Simulation summary

With r2SCAN meta-GGA, we obtain for the (11-20) surface plane of VGaO2 in R-3m, No. 166 (4.1 Å thick film) a surface energy of 1.22 J/m2.
With PET-OMat-S (machine-learned potential), we obtain for the (110) surface plane of Au2AgAl in P4/mmm, No. 123 (6.6 Å thick film) a surface energy of 0.75 J/m2.
With r2SCAN+SOC, we obtain for the (0001) surface plane of Pt2Te in P63/mmc, No. 194 (13.0 Å thick film) (remark: doubtful: it includes the strain energy of another functional's geometry) a surface energy of 2.03 J/m2.
With r2SCAN+rVV10, we obtain for the (10-10) surface plane of ZrNi3Ge2 in P63/mmc, No. 194 (10.3 Å thick film) (remark: doubtful: it includes the strain energy of another functional's geometry) a surface energy of 2.32 J/m2.
With r2SCAN meta-GGA, we obtain for the (110) surface plane of Hf5NbRh4 in P4/mmm, No. 123 (7.0 Å thick film) a surface energy of 1.87 J/m2.
With r2SCAN meta-GGA, we obtain for the (010) surface of Ba3WO6 in C2/m (12.1 Å film) a surface energy of 0.69 J/m2.
With r2SCAN+SOC, we obtain for the (0001) surface of ScPt2Zn2Ga2 in R-3m (13.8 Å film) (remark: doubtful: it includes the strain energy of another functional's geometry) a surface energy of 1.31 J/m2.
Calculations on the (110) surface plane of Pt8Ge in I4/mmm, No. 139 (11.7 Å thick film) with r2SCAN meta-GGA yield a surface energy of 2.00 J/m2.
With PET-OMat-S (machine-learned potential), we obtain for the (010) surface plane of Ru3Co2Cu in Amm2, No. 38 (3.9 Å thick film) a surface energy of 2.55 J/m2.
Calculations on the (010) surface plane of LaAs2 in P21/c, No. 14 (13.7 Å thick film) with r2SCAN meta-GGA yield a surface energy of 0.79 J/m2.
Calculations on the (100) surface plane of MoIr4Cu3Al4 in C2, No. 5 (8.1 Å thick film) with DFT (PBEsol) yield a surface energy of 2.36 J/m2.
With DFT-LDA, we obtain for the (100) surface of Mg2Rh2Si in P4/mbm (12.1 Å film) (remark: doubtful: it includes the strain energy of another functional's geometry) a surface energy of 2.10 J/m2.
Calculations on the (010) surface plane of CdHgSeTe in Pmc21, No. 26 (7.7 Å thick film) with r2SCAN meta-GGA yield a surface energy of 0.21 J/m2.
Calculations on the (001) surface plane of BeTlCl3 in C2/m, No. 12 (10.5 Å thick film) with DFT (PBEsol) yield a surface energy of 0.04 J/m2.
With vdW-DF-cx, we obtain for the (11-20) surface plane of LaMnSbO6 in P312, No. 149 (10.2 Å thick film) (remark: doubtful: it includes the strain energy of another functional's geometry) a surface energy of 1.45 J/m2.
With DFT (PBEsol), we obtain for the (100) surface plane of Rh2O3(II)-type Fe2O3 (3.4 Å thick film) (remark: doubtful) a surface energy of 1.05 J/m2. Experiment gives Fe2O3 (haematite, R-3c) a mean surface energy of 1.357 J/m² (surface free energy in vacuo).
Calculations on the (100) surface plane of FeCo5Ni2 in I4/mmm, No. 139 (8.7 Å thick film) with HSE06 hybrid DFT (remark: doubtful: it includes the strain energy of another functional's geometry) yield a surface energy of 1.84 J/m2.
With r2SCAN meta-GGA, we obtain for the (010) surface plane of ScSbTe in Pnma, No. 62 (8.1 Å thick film) a surface energy of 0.70 J/m2.
With DFT (PBEsol), we obtain for the (11-20) surface plane of MgTi5 in P-6m2, No. 187 (8.8 Å thick film) a surface energy of 1.78 J/m2.
With WC, we obtain for the (110) surface of Ta2WMo in P4/mmm (6.8 Å film) (remark: doubtful: it includes the strain energy of another functional's geometry) a surface energy of 3.31 J/m2.
With optB88-vdW, we obtain for the (010) surface plane of WP2 in C2/m, No. 12 (6.3 Å thick film) (remark: doubtful: it includes the strain energy of another functional's geometry) a surface energy of 1.96 J/m2.
With HSE06 hybrid DFT, we obtain for the (100) surface plane of TlHBr2 in I4/mcm, No. 140 (3.7 Å thick film) a surface energy of 0.10 J/m2.
Calculations on the (110) surface of HfCrFeAl in F-43m (4.3 Å film) with MACE-MPA-0 (machine-learned potential) yield a surface energy of 1.82 J/m2.
With DFT (PBEsol), we obtain for the (10-10) surface plane of ZnTe in P63mc, No. 186 (7.4 Å thick film) a surface energy of 0.38 J/m2. In the lab, ZnTe (F-43m) shows a surface energy of 0.56 J/m² ((110) face, fracture energy, fracture experiments).
With DFT (PBEsol), we obtain for the (10-10) surface plane of CoAgAl2 in P-3m1, No. 164 (9.8 Å thick film) a surface energy of 1.07 J/m2.
Calculations on the (001) surface plane of V2NiSi2 in C2/m, No. 12 (22.8 Å thick film) with DFT (PBEsol) yield a surface energy of 2.74 J/m2.
With rVV10, we obtain for the (001) surface of BaTeSe2 in C2/c (7.2 Å film) (remark: doubtful: it includes the strain energy of another functional's geometry) a surface energy of 0.38 J/m2.
With MEAM (force field), we obtain for the (110) surface of Pt5Cu in C2/m (10.7 Å film) a surface energy of 2.02 J/m2.
Calculations on the (100) surface plane of CaFeO2Cl in C2/m, No. 12 (9.4 Å thick film) with r2SCAN meta-GGA (remark: not the ground state) yield a surface energy of 0.75 J/m2.
With r2SCAN meta-GGA, we obtain for the (11-20) surface plane of HfTi2C2N in P3m1, No. 156 (6.2 Å thick film) a surface energy of 3.45 J/m2.
Calculations on the (010) surface plane of ZrTiN in C2/m, No. 12 (6.3 Å thick film) with HSE06 hybrid DFT (remark: doubtful: it includes the strain energy of another functional's geometry) yield a surface energy of 2.36 J/m2.
With r2SCAN meta-GGA, we obtain for the (010) surface plane of ScSbTe3 in Pnma, No. 62 (4.2 Å thick film) a surface energy of 0.28 J/m2.